First-principles data

clean TiN(100) vs. a-SiO2 with 4.1 OH/nm², initial uptake of tricarbonyl(1,3-cyclohexadiene)ruthenium after the inhibitor (dimethylamino)trimethylsilane (100 Pa; a layer with a one-molecule gap in each cell wherever it stays), precursor at 10 Pa | transition-state theory on optB88-vdW//r²SCAN+rVV10 (no better than guessing on published processes) (remark: r2SCAN+rVV10 missed its lab check on sticking probabilities; first steps on ideal surfaces, not a film's selectivity; one patch of a glass that a learned potential made; the limits are for a further step that takes 1 s or no time; the slab has a lower form; this approach missed its lab check on selectivity; uptake on SiO2 is rough; uptake on TiN(100) may be too high) | lower limit of log10(uptake rate on TiN(100) / uptake rate on SiO2) at 150 °C: 11.0 | lower limit of log10(uptake rate on TiN(100) / uptake rate on SiO2) at 250 °C: 8.6 | upper end of the estimated range of log10 of the TiN(100)-to-SiO2 uptake rate ratio at 150 °C: 18.4 | upper end of the estimated range of log10 of the TiN(100)-to-SiO2 uptake rate ratio at 250 °C: 17.9